Computed values

* monoclinic InGaZnO4 (space group P2/m, No. 10), fluorine at an interstitial site (F_i), Ga and Zn ordered in rows, charge 0, spin 1/2, about Cs symmetry, nucleus: Ga with 5 O at 1.94 to 2.11 Å and 1 F at 2.03 Å, 4.26 Å from the atom with the most spin: DFT-HSE06 ⁶⁹Ga quadrupolar coupling constant C_Q 6.16 MHz, asymmetry parameter of the electric-field-gradient (EFG) tensor 0.35, spin density integrated over the atom's Voronoi cell 0.000 electrons, d-projected spin magnetization within the atom's PAW sphere 0.001 electrons